DFT results

- Pb₃SnSeTe₃ in P4/mmm, (001) biaxial strain, ε∥ = +3%, ε⊥ = 0: GAM strain-induced change in total energy 15.43 meV atom⁻¹, mean in-plane stress (negative in compression) 2.160 GPa
- ordered Ge₂.₅Si₀.₅N₄ in F4̄3m, (111) biaxial strain, ε∥ = +1.5%, ε⊥ = 0: r²SCAN strain-induced change in total energy 8.992 meV atom⁻¹, mean in-plane stress (negative in compression) 9.633 GPa
- Cu₂InGaTe₄ in I4̄2m, (001) biaxial strain, ε∥ = +1.5%, ε⊥ = 0: LDA strain-induced change in total energy 4.650 meV atom⁻¹, mean in-plane stress (negative in compression) 1.711 GPa
- Ca₂Hf₃O₈ in C2/m, under +1.5% shear between [100] and [010]: LDA strain-induced change in total energy 0.328 meV atom⁻¹, τ_shear 0.531 GPa
- SrAlInSnO6 in R3, +2% biaxial strain in the (11-20) plane, other dimensions held: PBEsol strain-induced change in total energy 7.962 meV atom⁻¹, mean in-plane stress (negative in compression) 4.230 GPa
- CuPN2 in I-42d, -1.6% biaxial strain in the (110) plane: PBEsol strain-induced change in total energy 6.752 meV atom⁻¹, mean in-plane stress (negative in compression) -7.236 GPa
- Si7Ge9 in P3m1, +1.6% uniaxial strain along [0001]: PET-OMat-S (machine-learned potential) strain-induced change in total energy 2.637 meV atom⁻¹, σ (uniaxial, tension positive) 2.403 GPa
- HfSn2Se6 in R-3, +3.6% uniaxial strain along [11-20], other dimensions held: r2SCAN+D3(BJ) strain-induced change in total energy 10.24 meV atom⁻¹, σ (uniaxial, tension positive) 3.339 GPa